Simulation summary

[r²SCAN with HSE06 band edges] ordered W₀.₅Mo₀.₅O₃ (Amm2), Cl-on-O substitution, Wyck. 4e, frac. coords 0.5 0.24 0.34, defect's lowest-energy growth limit (remark: further charges may be stable): formation energy with Fermi level in mid gap = 0.41 eV
[r²SCAN+rVV10] As2Se2S (C2/m): rms displacement along one axis at 0 K (As) = 0.049 Å, rms displacement along one axis at 0 K (Se) = 0.047 Å, rms displacement along one axis at 0 K (S) = 0.055 Å
[r2SCAN] Sr₄Ag (Fdd2): states at Fermi level = 0.78 per eV per atom, unenhanced Sommerfeld coefficient = 9.20 mJ/(mol K²)
[r²SCAN+rVV10] K₂Li₂USe₄ (C2/m): net magnetic moment = 0.0 μB per atom
[r²SCAN+rVV10 with HSE06 band edges] InNbO₄ (010)/BaI₂ (101) stack (remark: this method missed its lab check): valence offset (film less substrate) = -1.81 eV, conduction offset (film less substrate) = -0.88 eV
[r2SCAN] Er₃Al₅O₁₂ garnet, 600 K: frequency below which heat is carried in 100 nm grains (50%) = 58 cm-1, frequency below which heat is carried in 100 nm grains (90%) = 368 cm-1
[r²SCAN+rVV10 with HSE06 band edges] PbS (100)/cubic CdSe (110) stack (remark: this method missed its lab check): conduction offset (film less substrate) = -0.42 eV
[r²SCAN + spin-orbit coupling] Co₃PdPt₄ (Cmmm): orbital moments (spins along a, Pd) = -0.002 μB, orbital moments (spins along c, Pd) = 0.003 μB
[r2SCAN] Ba₅NbN₄F₂ (Amm2): hole mass (along b) = 1.6 m_e, hole mass (along c) = 4.3 m_e, hole mass (along a) = 15 m_e
[r2SCAN] TmAsS (Pnma): daylight through a 10 nm film = 39 %
[HSE06 + spin-orbit coupling] arsenic triselenide (As₂Se₃) (P-3m1), electrons as charge carriers: highest power factor over relaxation time (600 K) = 51 ×10¹⁰ W/(m K² s), highest power factor over relaxation time (900 K) = 100 ×10¹⁰ W/(m K² s)
[r²SCAN+rVV10] Os₂OBr₈ (C2/m): field gradient Vzz (Os) = 15.8 ×10²¹ V/m², field gradient's asymmetry (Os) = 0.83, quadrupole coupling size (Os) = 328 MHz, highest NQR line (Os) = 182 MHz